formula, space group, case, theory, remark, total magnetic moment per cell [μ_B], largest on-site spin moment [μ_B]
cubic CaZrO3, #221, "Nb-for-Zr substitution, 12.5% Nb", HSE06 hybrid DFT, doubtful, 0.500, 0.277
triclinic I2 Nb1 O1, #1, "neutral vacant Nb site, 32-atom cell", PBE+D3(BJ), -, 1, 0.186
trigonal Al4 As3 Bi1, #156, "neutral vacant Al site (site 3 of 4), 32-atom cell", DFT (PBEsol), doubtful, 0.339, 0.043
trigonal Al5 In1 P6, #156, "C-for-P substitution (site 3 of 6), 4.17% C", RPBE, doubtful, 0.076, 0.006
GaAlO3, R3c, "Ge substituting for Al, 25% Ge", LAK, -, 0.972, 0.376
hexagonal S1 Se1 W1, #187, "neutral W antisite on the Se site, 24-atom cell", HSE06 hybrid DFT, doubtful, 0.500, 0.518
tetragonal ordered Ge0.5Si2.5N4, #82, "Sb-for-Si substitution (site 2 of 2), 1 in 10", DFT-LDA, doubtful, 0.206, 0.039
orthorhombic Al5 In1 Sb6, #21, "neutral vacant Al site (site 2 of 3), 24-atom cell", TPSS, doubtful, 0.359, 0.030